Simulation summary

We ran r2SCAN+U on V(CO3)2 (I-42d) and found that its mean Bader charge (V) is 2.32 e, its mean Bader charge (C) is 2.43 e and its mean Bader charge (O) is -1.20 e.

We ran DFT-r2SCAN on Bi2 Pd9 Te1 (P4/mmm) and found that its mean Bader charge (Pd) is -0.17 e, its mean Bader charge (Bi) is 0.68 e and its mean Bader charge (Te) is 0.20 e.

When La2Sc2Bi2P (I4/mmm) is calculated with r2SCAN+rVV10, the mean Bader charge (La) is 1.33 e, the mean Bader charge (Sc) is 1.49 e, the mean Bader charge (Bi) is -1.77 e and the mean Bader charge (P) is -2.12 e.

When Ag1 Ca1 F6 Mg1 (P4₂nm) is calculated with DFT-r2SCAN, the mean Bader charge (Ag) is 1.30 e, the mean Bader charge (Ca) is 1.69 e, the mean Bader charge (Mg) is 1.80 e and the mean Bader charge (F) is -0.80 e.